DFT results

Within harmonic transition-state theory on optB88-vdW//rev-vdW-DF2, the formation of C* and H* from surface-bound CH on the (211) facet of Rh with preadsorbed C at an areal density of 5.6 nm⁻² (1.07 nm² cell) (remark: the same calculation in rev-vdW-DF2 missed its lab check on clean surfaces' barriers; the layer rearranges into a lower form than its reference; the layer has a lower arrangement that the search missed; the surface itself rearranges; counts from the reactant's rearranged layer) is found to have a log₁₀ of the forward rate constant kf (s⁻¹) at 200 °C of 1.5, a log₁₀ of the forward rate constant kf (s⁻¹) at 300 °C of 3.6, a log₁₀ of the forward rate constant kf (s⁻¹) at 400 °C of 5.1 and a log₁₀(k_−1/s⁻¹), reverse step, per site with θ = 1 for each reacting adsorbate, T = 300 °C of 7.1.

Within DFT-HSE06, Sc replacing Hf neighboring Ta replacing Hf in baddeleyite-type hafnium oxide (charge +1, spin 1/2, about C1 symmetry, nucleus: Sc with 7 O at 2.05 to 2.31 Å, part of the defect, 2.19 Å from the atom with the most spin) (remark: transition-metal guests' couplings missed their lab check) is found to have a ⁴⁵Sc principal hyperfine coupling constant (smallest in magnitude) of -11.6 MHz, a ⁴⁵Sc A-tensor principal component of intermediate magnitude of -12.0 MHz, a largest-magnitude principal value of the ⁴⁵Sc hyperfine tensor of -12.7 MHz and a core-polarization contribution to the ⁴⁵Sc isotropic hyperfine coupling constant of 1.40 MHz.

Within r²SCAN+rVV10, the reaction Y-O-H* + SiH3(NiPr2) → Y-O-SiH3* + HNiPr2 (next cycle's ligand exchange; following O-H* + YCp3 → O-Y(C5H5)2* + CpH and then O-Y(C5H5)2* + H2O → O-Y(C5H5)(OH)* + CpH and then O-Y(C5H5)(OH)* + H2O → O-Y(OH)2* + CpH; the grafted Y is bonded to three O and one OH of the surface) on α-cristobalite SiO2(101) with 4.9 single silanols per nm² (1.63 nm² cell) (remark: a surface group had already gained or lost an atom, unlike in the equation; the reference surface relaxed to a lower form; the starting fragment isn't quite the equation's) is found to have a newly formed Si–O bond distance in the final state of 1.61 Å.

A Zn atom (bonded to 4 O at 1.89 to 2.08 Å) in amorphous Ga-Zn oxide (Ga:Zn = 1:1) (defect-free, quenched sample 3) was studied in LAK on r²SCAN geometries (remark: such values missed their lab check; a learned potential made the glass; the sign means little, as η is near 1), where its nuclear quadrupole coupling constant C_Q of ⁶⁷Zn equals 18.5 MHz.

Within DFT-HSE06, interstitial Zn near the interface of amorphous SiO2 on amorphous InGaZnO4 (model 2) (0.7 Å into the amorphous SiO2 from interface 1, bonded to 4 O at charge +2, bonded to 4 O at charge 0) (remark: one site in one model) is found to have a total spin moment in charge state +1 of 1 μB, a length of the shortest bond formed by the Zn atom, with O, charge state +1 of 1.991 Å, an IAO charge of the Zn atom, charge state +1 of 1.55 e and a largest atomic Hirshfeld spin population, on In, charge state +1 of 0.47 μB.

Re replacing Ca in α-calcium fluoride was studied in DFT-HSE06, where its full width at half maximum of the emission band at 300 K for electron capture at charge +2 equals 0.77 eV.

An interstitial Ni atom in monoclinic zirconia (charge +2) was studied in HSE06 (partly with r²SCAN force constants) + T-matrix (remark: not checked against measurements; the defect's scattering is probably a little low; a charged defect's resonance can depend on the cell's size; the host's anharmonic force constants fit less well than usual), where its lowest phonon resonance frequency (sharp or broad resonance) in the scattering phase shifts equals 4.5 THz.

Within DD-PBE0 on HSE06 geometries, Ca replacing Al neighboring an interstitial H atom in alpha-alumina (R-3c) (charge +1, spin 1/2, about C1 symmetry, nucleus: O with 4 Al at 1.87 to 2.24 Å and 1 O at 2.10 Å, with the most spin) is found to have an a_iso(¹⁷O) of -68.8 MHz, a ¹⁷O anisotropic hfi parameter (A∥ − a)/2 of -93.4 MHz, a ¹⁷O quadrupole coupling constant of -9.61 MHz and a site spin magnetisation (Voronoi-cell integration) of 0.568 electrons.

ClF3 adsorbed on a β-Si3N4(0001) surface terminated with 6.0 OH nm⁻² and 6.0 NH nm⁻² (coverage 0.67 per nm², intact) was studied in r²SCAN+rVV10 (remark: the surface is metastable, as it has a lower form; at best metastable, as a reacted form is lower in r2SCAN+rVV10), where its surface deformation energy equals 0.38 eV, its adsorbate deformation energy equals 0.24 eV, its interaction energy between the distorted adsorbate and distorted surface equals -1.25 eV, its adsorption energy contribution from nonlocal vdW correlation equals -0.19 eV, its adsorption ΔZPE equals 0.02 eV and its maximum adsorbate vibrational wavenumber (harmonic approximation) equals 683 cm^-1.

Within r²SCAN with semicore states, an O atom (bonded to 3 Ga at 1.82 to 1.97 Å) in amorphous form of Ga2O3 (defect-free, quenched sample 8) (remark: such values missed their lab check; a learned potential made the glass) is found to have an electric quadrupole coupling constant C_Q of the O-17 nucleus of 5.71 MHz.

Al replacing Ge neighboring an interstitial H atom in alpha-quartz germanium dioxide (P3121) (charge 0, C1 symmetry, local vibrational mode: the 4th highest of 6, in a phonon gap) was studied in DFT-r2SCAN (remark: its lab check passed, but had no case like this), where its harm. freq. equals 656 cm^-1 and its harmonic vibrational frequency with ¹⁸O substituted for ¹⁶O at an O site 0.98 Å from the defect H atom equals 633 cm^-1.

As on N's site next to Mn on Ga's site in wurtzite GaN (P63mc) (charge 0, spin 2, about C3v symmetry, nucleus: As with 3 Ga at 2.30 Å and 1 Mn at 2.31 Å, part of the defect, 2.31 Å from the atom with the most spin) was studied in PBEsol on HSE06 geometries (remark: the isotropic part lacks core polarization; in a test radical the isotropic part was over 25% off the all-electron value), where its A_iso(⁷⁵As) equals -35.6 MHz and its ⁷⁵As anisotropic hyperfine constant b (A∥ = a + 2b) equals -12.4 MHz.

An In atom (bonded to 5 O; 3.28 Å from the defect) at an O vacancy (charge 0; the missing O was bonded to 2 In, 1 Ga and 1 Zn; nearest metals Zn at 1.7 Å, In at 2.1 Å, In at 2.1 Å, Ga at 2.5 Å and In at 3.3 Å) in amorphous 1:2:1 indium-gallium-zinc oxide was studied in HSE06 on r²SCAN geometries (remark: such values missed their lab check, which had only other elements; a learned potential made the glass), where its ¹¹⁵In nuclear quadrupole coupling constant (C_Q) equals -118 MHz.

Within transition-state theory with Eckart tunneling on ωB97M-V//ωB97X-D3(BJ), the gas-phase oxidative addition NbHCp2 + H2O → NbH2Cp2(OH) (remark: this method missed its lab check on rates; needs a change of spin, so may be far slower; may be far slower at low pressure) is found to have a log10 P_rxn (per collision, singlet channel, T = 100 °C, high-pressure limit) of -10.1, a log10 P_rxn (per collision, singlet channel, T = 200 °C, high-pressure limit) of -9.1, a log10 P_rxn (per collision, singlet channel, T = 300 °C, high-pressure limit) of -8.4 and a log10 P_rxn (per collision, singlet channel, T = 400 °C, high-pressure limit) of -7.9.

subsurface interstitial Cl under the Mo/Si-terminated tetragonal MoSi2(110) surface (1.9 Cl atoms/nm², most stable site 2.15 to 4.3 Å deep) was studied in rev-vdW-DF2 (remark: metastable, as a structure with a displaced host atom lies over 1 eV lower), where its smallest of the three chlorine vibration frequencies in the rigid-lattice approximation equals 236 cm^-1, its middle of the three vibrational frequencies of Cl (host atoms fixed) equals 331 cm^-1 and its frequency ν of the stiffest of the three localized Cl modes with the host held fixed equals 493 cm^-1.

Within DFT-r2SCAN, Zn on Al's site next to interstitial H in wurtzite AlN (P63mc) (net spin 0 μB at charge 0 and 1 μB at charge -1, in a metastable form at charge 0) (remark: one charge is never the lowest (negative U); this method missed its lab check) is found to have an E(0/−1) - E_VBM of 4.56 eV and an E_CBM - E(0/−1) of 0.35 eV.

A free-standing 5.38 nm thick (001) film of Al3Zr (I4/mmm) (D023 structure, 37 atomic layers, both faces Al-terminated and cut 2.14 Å above the next Al/Zr layer) was studied in PBEsol on rescaled r²SCAN geometries, where its g(EF), electronic density of states per atom at the Fermi level equals 0.318 states/(eV atom).

the aqueous cleavage of the Mo-N bond of MoO2(OH)-NHMoO2OH (a cluster model of the oxidised surface of a nitride of Mo) by water (3 further explicit waters, in pure water, hydrolysis) was studied in LC-ωPBE-D3(BJ)/SMD//B3LYP-D4 (remark: this method missed its lab check; the change with temperature is unreliable; the metal has fewer neighbors than in many solids, so may react far more easily than its film; the metal may hold too few waters; ωB97M-V's barriers on metals are below measured ones; forms with a further bridge, which can be much lower, were left out), where its common logarithm of the transition-state theory (TST) rate per bond per second in pure water at 80 °C equals 9.3 and its common logarithm of the transition-state theory (TST) rate per bond per second in pure water at 160 °C equals 10.0.

An O atom (bonded to 1 In, 2 Ga and 1 Zn; 3.46 Å from the defect) at an O vacancy (charge 0; the missing O was bonded to 1 In and 2 Ga; nearest metals In at 1.7 Å, Ga at 1.8 Å, Ga at 2.6 Å, Ga at 3.1 Å and In at 3.8 Å) in amorphous 3:2:1 indium-gallium-zinc oxide was studied in DFT-r2SCAN (remark: not checked against measurements; a learned potential made the glass; with the core hole its sign may differ), where its O 1s XPS binding energy shift (initial-state approximation) referenced to the mean of all O sites in the defect-free film equals 0.37 eV and its defect-induced initial-state shift in the O 1s binding energy of the same atom equals -0.26 eV.

Within rev-vdW-DF2 on r²SCAN+rVV10 geometries, one Kr atom in amorphous LaAlO3 network (at one cell's bottleneck, in a ring of 2 Al, 2 La and 4 O atoms, centred 2.11 Å from the nearest atom of the undisturbed glass, closest contact Kr to O 2.54 Å) (remark: not checked against measurements; a learned potential made the glass; bonds of the glass change; a lower path may be missing) is found to have a permeation barrier (highest point on the lowest-barrier path through the glass, relative to the free gas) of 4.49 eV.

Within DFT-r2SCAN, hexagonal CdSe (cadmium selenide) (P63mc) (wurtzite structure, in tension along [10-10], other stresses relaxed) is found to have a stored elastic energy at 15% elongation of 85.3 meV per atom, a stored elastic energy at 17.5% elongation of 113.4 meV per atom, a stored elastic energy at 19.3% elongation of 134.4 meV per atom, a stored elastic energy at 20% elongation of 143.0 meV per atom, a stored elastic energy at 20.6% elongation of 150.3 meV per atom and a stored elastic energy at 21.2% elongation of 157.5 meV per atom.

Cl replacing C neighboring P replacing Si in 4H-silicon carbide (P63mc) (4H polytype, charge +2, on the C site with 4 Si at 1.89 Å and the Si site with 4 C at 1.89 to 1.90 Å, atom: Cl with 3 Si at 2.24 to 2.28 Å and 1 P at 2.74 Å, part of the defect) was studied in HSE06 ΔSCF on r²SCAN geometries (remark: such values missed their lab check, which had only other elements), where its ΔEB(Cl 2p) relative to Cl_C (q = +3) equals -0.91 eV.

Within DFT-HSE06, an O-for-N substitution at an N dangling-bond site back-bonded to two Si, near the Si2N2O/Si(001) interface (3.2 Å into the amorphous Si2N2O from interface 2) (remark: one site in one model; not checked against measurements) is found to have a passivation reaction energy (negative = exothermic) with O2 and N2 molecules as reservoirs, EF at mid-gap of Si of -4.59 eV.

a bilayer of SnSSe (Se-Sn-S from the bottom) on SnSe2 in AbC CaB stacking (sites lettered from the bottom, anions in capitals, strained to a common lattice) was studied in r²SCAN+rVV10 (remark: not checked against measurements), where its relative energy with respect to AbC AbC stacking equals 79.71 meV per unit cell, its distance from the top atomic plane of the lower layer to the bottom atomic plane of the upper layer equals 3.868 Å and its ΔV (top vacuum − bottom vacuum) equals -294.1 mV.

Within r²SCAN-D4//ωB97X-D3(BJ), the SbCl2⁺ + NiPr2 + 2e⁻ channel in electron ionization of gas-phase SbCl2(NiPr2) (remark: not checked against measurements) is found to have a 0 K thermochemical threshold energy of 10.49 eV.

a single Sb_ad on clean NiSi(010) (standard Pnma setting, b shorter than a and c) was studied in RPBE (remark: not checked against measurements; probably depends on the cell's size; the thin slab distorts; the surface is metastable, as it has a lower form), where its adatom adsorption energy E_ads (gas-phase atom as zero, negative if bound) equals -3.180 eV.

N replacing As in tetragonal Al2SbAs (P-4m2) (an ordered alloy) was studied in r²SCAN+rVV10, where its Bader charge on N for defect charge state q = 0 equals -2.47 e.

Within ωB97X-D3(BJ), the transition state of the gas-phase oxygen transfer Ir(Me-amd)(CO)2 + N2O → IrO(Me-amd)(CO)2 + N2 (singlet path; Me-amd: N,N'-dimethylacetamidinate) (remark: spin-contaminated) is found to have a breaking N–O bond length of 1.57 Å, a Mayer bond order (MBO) of the N–O bond being broken of 0.67, an Ir···O separation in the nascent bond of 2.11 Å and a Mayer bond index for the forming Ir-O bond of 0.60.

rock-salt MgO with 4 Zn for Mg in 16 formula units (one quasi-random cell, stress-free, space group Fmm2, pseudocubic axes a ≤ b ≤ c) was studied in DFT-PBEsol (remark: the same calculation in r2SCAN+rVV10 missed its lab check), where its soft-mode frequency ωs in the a direction equals 375 cm^-1, its soft-mode wavenumber along b equals 375 cm^-1, its soft-mode wavenumber along c equals 357 cm^-1, its proportion of the ionic dielectric response along a arising from the soft phonon equals 0.25, its ratio of the soft-mode dielectric strength to the ionic permittivity along b equals 0.25 and its soft-mode share of the c-axis lattice permittivity equals 0.34.

Within harmonic transition-state theory on r²SCAN+rVV10//rev-vdW-DF2, the reaction Al(Me-amd)Cl2* → AlCl2* + Me-amd* on Al-terminated RuAl(100) (Me-amd: N,N'-dimethylacetamidinate) (remark: the same calculation in rev-vdW-DF2 missed its lab check on barriers) is found to have a log10 of the reactive sticking coefficient at 300 °C of -0.3.

Within r²SCAN ΔSCF on r²SCAN+rVV10 geometries, a surface O atom (bonded to 2 La, and to Ti of the adsorbate; 0.1 Å below the adsorbate-free surface's top heavy atom) beside the adsorbed product of the step O-H* + Ti(NMe2)4 → O-Ti(NMe2)3* + HNMe2 on hydroxylated hexagonal La2O3(0001) (10.0 OH/nm²) (coverage 0.83 per nm²) (remark: its lab check passed, but had no case like this; one of several forms of this termination; the surface is metastable, as it has a lower form; the substrate's O line converged slowly; the product may have lower forms; a little less sure, as it converged slowly) is found to have a XPS chemical shift of O 1s from the substrate component of 0.80 eV and a final-state term of ΔEB(O 1s) relative to the substrate peak of 0.11 eV.

The band of the Si-H stretch of SiH bonded to Ge and two Si (one mode per cell) beside the reacting site before the step GeH4(g) → GeH3* + H* (at two bonded surface atoms (bare Ge and bare Ge)) on otherwise H-covered Si(110) (1.3 nm² cell) was studied in rev-vdW-DF2 (remark: not checked against measurements), where its out-of-plane IR intensity per cell equals 10 km/mol.